- NaCa$_2$TiCl$_8$ [P2/m]: r²SCAN+U+rVV10 shifted to the HSE06 gap photon energy hν at the 1 per micron onset of direct absorption 4.36 eV, theoretical excess of the optical onset over the energy gap 1.47 eV, photon energy hν at the 10 per micron onset of direct absorption 4.60 eV, 589 nm absorption coefficient due to k-conserving transitions 0.00 per μm, ideal solar cell efficiency for a 0.5 μm thick absorber with direct absorption only 0.0 %
- Cs3RbTl2F6 [C2/m]: r²SCAN shifted to the HSE06 gap photon energy hν at the 1 per micron onset of direct absorption 5.43 eV, theoretical excess of the optical onset over the energy gap 0.31 eV, photon energy hν at the 10 per micron onset of direct absorption 5.53 eV, 589 nm absorption coefficient due to k-conserving transitions 0.00 per μm, ideal solar cell efficiency for a 0.5 μm thick absorber with direct absorption only 0.0 %